* clean m-HfO2(001), surface Hf atom (bonded to 4 O, and to 2 C of the adsorbate; 0.8 Å below the adsorbate-free surface's top heavy atom) beside intact adsorbed RuCp2, adsorbed at an areal density of 0.95/nm²: r2SCAN+rVV10 (remark: the surface is metastable, as it has a lower form; a bond of the surface opens) shortest bond length Hf-O 1.92 Å, longest bond length Hf-O 2.10 Å, shortest bond length Hf-C (to the adsorbate) 2.59 Å, longest bond length Hf-C (to the adsorbate) 2.67 Å